First-principles data

crystal & space group & system & functional & remark & result \\
\hline
spinel NiRh2S4 & - & - & r2SCAN & - & D_calc 5.73 g/cc; energy above the convex hull of competing phases -2 meV/atom; cohesive energy per atom 4.48 eV per atom; density of states at the Fermi level 0.49 per eV per atom \\
LaZnSbO & #129 & - & r²SCAN+rVV10 & - & D_calc 6.73 g/cc; energy above the convex hull of competing phases -76 meV/atom; cohesive energy per atom 4.85 eV per atom \\
Ag2InGaO4 & P-3m1 & (10-10) surface & r2SCAN & - & energy of adsorption of H2O at a metal or metalloid ion site -0.79 eV; energy of adsorption of CO at a metal or metalloid ion site -0.31 eV; E_ads(CO) − E_ads(H2O) on a metal or metalloid ion 0.48 eV \\
AlB2-type zirconium boride & - & Ti at infinite dilution & r2SCAN & - & ΔH_sol(Ti) -2.90 eV; dissolution energy of titanium at saturation 0.44 eV; change in supercell volume due to one Ti atom -4.6 Å^3 \\
Ba6Ag5 & #12 & - & r2SCAN & - & enthalpy of formation -0.23 eV per atom \\
Sr3SbBO3 & P63/mmc & - & G0W0@r²SCAN & - & theoretical difference between the direct and fundamental G0W0 band gaps without excitonic effects 0.05 eV \\
Er3CuAl3Ge2 & #189 & (21-30) facet & r2SCAN & - & specific surface energy 1.31 J m⁻² \\
Li3BaAg & #11 & compare: mixture & PBEsol against the same mixture relaxed again & - & PBEsol decomposition energy ΔE_decomp (compound minus competing-phase mixture) 26 meV/atom \\
Ca7PbPd8Te8O48 & #147 & - & r²SCANh & - & total magnetic moment per atom 0.00 μB/atom \\
raspite (lead tungsten oxide) & #14 & - & r²SCAN+rVV10 & - & average surface energy of the equilibrium crystal shape 0.47 J m⁻²; fractional area of the dominant set of symmetry-equivalent faces on the Wulff polyhedron 36 %; Wulff shape flatness 1.3; equilibrium crystal shape (ECS) elongation 1.26; ECS sphericity 0.86; 5 nm particle formation energy -2.045 eV per atom \\
Sc2Al & #194 & - & r2SCAN & - & D_calc 3.04 g/cc; energy above the convex hull of competing phases -19 meV/atom; cohesive energy per atom 4.26 eV per atom; density of states at the Fermi level 0.91 per eV per atom \\
GeTeS & #14 & - & r²SCAN+rVV10 & - & mean atomic volume 28.8 Å3/atom \\
ordered HgTe0.25Se0.25S0.5 & #82 & - & r²SCAN+rVV10 & - & mean atomic volume 28.6 Å3/atom \\
Y3Ga5O12 & Ia-3d & interstitial H & derived from HSE06, and from the study of a defect (r²SCAN, against HSE06's band edges) & - & ΔE_f(H⁺) for E_F at the donor level of hydrogen 2.31 eV \\
germanium(IV) oxide & #12 & - & r²SCAN+U & - & total magnetic moment per atom 0.00 μB/atom \\
Li(NH3)I & Cmc21 & - & r²SCAN+rVV10 & - & total magnetic moment per atom 0.00 μB/atom \\
palladium(II) metaarsenate & #162 & - & r2SCAN & - & mean atomic volume 10.6 Å3/atom \\
Y5SnSe5 & #12 & - & r2SCAN & - & enthalpy of formation -1.92 eV per atom \\
BaLaCuS3 & #62 & - & r2SCAN & - & theoretical band gap 1.28 eV \\
tetragonal strontium hafnium oxide & #140 & Tm dopant on a Hf site & r²SCAN, against HSE06's band edges & - & energy of the defect's acceptor level (E_VBM = 0) 0.86 eV; energy separation between the deepest defect level and the nearest band edge 0.86 eV \\
Pt9Cu3B5 & #189 & neutral missing Cu atom, Cu-rich & r2SCAN & - & formation energy E_f 0.46 eV \\
Cu2InS3 & #43 & - & HSE06 & - & theoretical band gap 0.00 eV \\
CaAg3Ga2 & #65 & - & r2SCAN & - & mean atomic volume 19.5 Å3/atom \\
bismuth disulfide & #12 & - & r²SCAN+rVV10 & no self-trapped carrier was found & self-trapping energy of the hole polaron 0.00 eV \\
LaIr & #63 & - & r2SCAN & - & modulus of rigidity 23 GPa; modulus of elasticity 65 GPa \\
normal spinel ZnV2O4 & - & (1 0 0) facet & r2SCAN & - & specific surface energy 1.43 J m⁻² \\
ordered CdGeAs0.5P1.5 & #5 & (0 0 1) facet & r2SCAN & - & specific surface energy 0.75 J m⁻² \\
Cu8Ga & I4/mmm & - & r²SCAN+rVV10 & - & bulk modulus 165 GPa \\
Pd2GaTe & #14 & - & r2SCAN & - & mean atomic volume 19.0 Å3/atom \\
Tl3LaO6 & #206 & - & r2SCAN & - & enthalpy of formation -1.45 eV per atom \\
Ni8Al & #139 & - & r2SCAN & - & modulus of rigidity 101 GPa; modulus of elasticity 262 GPa \\
OsTe2 & Pnnm & (101) surface & r2SCAN & - & IP 4.77 eV \\